Calculated properties

| compound | symmetry | functional | formation energy from the elements [eV atom⁻¹] |
|---|---|---|---|
| Al2Pt5Sc | I4/mmm | r²SCAN | -1.14 |
| MoBiSbO6 | Pca21 | r²SCAN | -1.73 |
| CsK3AuBi | Cmcm | r²SCAN | -0.42 |
| ZrTe3 | P21/m | r2SCAN+rVV10 | -0.83 |
| LiTiIr2 | I4/mmm | r²SCAN | -0.67 |
| Lu6B4O22C4 | C2/c | r²SCAN | -2.79 |
| β-magnesium silver antimonide | - | r²SCAN | -0.24 |
| NbNaS2 | R3m | r2SCAN+rVV10 | -1.45 |